{"compound": "O vacancy with 2 N in place of 2 O beside it near the interface of amorphous SiO₂ on amorphous InGaZnO₄", "system": "1.2 Å from interface 2 on the amorphous InGaZnO₄ side", "method": "HISS", "remark": "one site in one model; shallow levels aren't counted", "equilibrium trap charge state with EF at Ev of a-InGaZnO₄ [e]": 1, "most stable charge state when EF lies at the CBM of a-InGaZnO₄ [e]": -2}
{"compound": "V_O + S near the interface of a-Al₂O₃ on a-InGaZnO₄", "system": "1.2 Å from interface 1 on the amorphous Al₂O₃ side", "method": "r2SCAN", "remark": "one site in one model; shallow levels aren't counted", "equilibrium trap charge state with EF at Ev of a-InGaZnO₄ [e]": 2, "most stable charge state when EF lies at the CBM of a-InGaZnO₄ [e]": 0.00}